Simulation summary

When the reaction O-[C3H9Si]* + Hf(NMe2)4 → O-Hf(NMe2)3* + [C3H9Si]NMe2 (Hf(NMe2)4 = tetrakis(dimethylamido)hafnium) at a full inhibitor layer of (dimethylamino)trimethylsilane (bound by SiMe3(NMe2) → SiC3H9* + C2H6N*; 1.1 per nm²) on Ru(0001), with a quarter layer of O in hcp hollows (2×2) (1.76 nm² cell, gas at 10 Pa) is calculated with transition-state theory on r2SCAN+rVV10 (remark: not checked against measurements; a higher saddle may lie on the way; an unconfirmed saddle; the separated products may be too high; with estimated vibrations), the log10 of the net rate per site in s⁻¹ at 150 °C, ignoring competing reactions is 1.2, the log10 of the net rate per site in s⁻¹ at 250 °C, ignoring competing reactions is -0.1 and the log10 of the net rate per site in s⁻¹ at 350 °C, ignoring competing reactions is -0.9. When the reaction Ru(cymene)(chd·H)* + H2 → Ru(chd·H)(H2)* + cymene (with further changes of bonds) on a-SiO₂ (4.1 OH nm⁻²) bearing O-Ru(cymene)(chd·H)* from O-H* + Ru(cymene)(chd) → O-Ru(cymene)(chd·H)* (supercell area 1.45 nm², p_gas = 10 Pa) is calculated with transition-state theory on optB88-vdW//r2SCAN+rVV10 (remark: not checked against measurements; one patch of a glass that a learned potential made; other bonds change too; the precursor's own reaction is doubtful; the slab has a lower form; with estimated vibrations), the Arrhenius activation energy of the gaseous product's desorption step, 250 °C is 1.05 eV and the 250 °C desorption rate constant of the gaseous product, as log10(k/s⁻¹) is 7.5. When bis(N,N'-diisopropylacetamidinato)manganese adsorbed on TiN(100) (clean surface) (supercell area of 1.78 nm²) is calculated with optB88-vdW//r2SCAN+rVV10 (remark: not checked against measurements), the adsorption energy of the intact molecule, negative when bound is -2.56 eV. When the reaction [C8H17O3P]H* + Hf(NMe2)4 → [C8H17O3P]Hf(NMe2)3* + HNMe2 (Hf(NMe2)4 = tetrakis(dimethylamido)hafnium) at a full inhibitor layer of octylphosphonic acid (bound by OctPO3H2 + OH* → PC8H17O3* + H* + H2O; 5.0 per nm²) on a-HfO₂ slab with 6.7 surface OH per nm² (supercell area 1.19 nm², p_gas = 10 Pa) is calculated with transition-state theory on rev-vdW-DF2//r2SCAN+rVV10 (remark: not checked against measurements; from a constrained structure, not a true saddle; one patch of a glass that a learned potential made; the reference layer relaxed to a lower form; with estimated vibrations), the E_a(from adsorbed state, 250 °C) in the Arrhenius rate law is 7.69 eV, the log10(k/s⁻¹) from the adsorbed state at 250 °C is -66.5 and the log10 of the reaction probability per surface collision at 250 °C is -81.7.